Calculated properties

Within r2SCAN meta-GGA, cubic trisodium phosphide (No. 225) (constrained to the Na3As lattice) (remark: without LO-TO splitting) is found to have a highest phonon wavenumber at q = 0 (without LO–TO splitting) of 189 cm⁻¹.
Within DFT (PBE), orthorhombic AlBa4FeNb2O12 (No. 38) (uniaxial strain ε = +3% along [010]) is found to have a mean transverse normal strain of -0.951 %.
cubic Be15Fe8Zr6 (No. 225) was studied in DFT (PBE), where its computed band gap on the k-point mesh, which may exceed the true gap (0 if below 0.1 eV) equals 0.00 eV.
monoclinic HgMgO8W2 (No. 3) was studied in TPSS (remark: doubtful), where its conduction-band effective mass equals 1.68 m_e.
Within DFT (PBEsol), monoclinic C2Si3 (No. 8) is found to have a density of electronic states g(E) within roughly 0.2 eV on either side of the Fermi level of 0.153 states/eV per atom.
Within DFT (PBE), tetragonal Cu2O2Sr (No. 141) (-0.8% biaxial strain parallel to (001)) is found to have a low-frequency dielectric constant of 15.
Within DFT (PBEsol), rhombohedral aluminum(III) oxide (No. 148) (under biaxial strain of -4.5% in the (0001) plane, other dimensions fixed) is found to have a conduction-band effective mass of 0.42 m_e.
rhombohedral InO4ScZn (No. 160) was studied in SevenNet-l3i5 (machine-learned potential), where its incompressibility equals 140 GPa.
Within PBE+D3(BJ), rhombohedral Bi3S3SbTe3 (No. 160) (uniaxial strain ε = -1% along [1-100]) is found to have a mean transverse normal strain of 0.347 %.
tetragonal O2SnZn (No. 99) (6 GPa) was studied in GLLB-SC, where its computed Eg^dir equals 2.183 eV.
tetragonal Ruddlesden-Popper Hf2O7Sr3 was studied in HSE06 hybrid DFT, where its computed Eg^dir equals 5.503 eV.
Within DFT (PBE), trigonal C8Si7Sn (No. 156) is found to have a volume of 11 Å3/atom.
Si2GeSn (P3m1) (-1.5% uniaxial strain along [11-20]) was studied in DFT (PBE), where its density of electronic states g(E) within roughly 0.2 eV on either side of the Fermi level equals 0.060 states/eV per atom.
hexagonal dicesium carbonate (No. 193) was studied in DFT (PBEsol), where its computed Eg^dir equals 3.401 eV.
cubic GeO4Ti (No. 216) was studied in HSE06 hybrid DFT, where its computed Eg^dir equals 5.939 eV.
Within DFT (PBE), monoclinic GaInO5Sn (No. 10) (-4.5% biaxial strain parallel to (001)) is found to have a volume of 13 Å3/atom.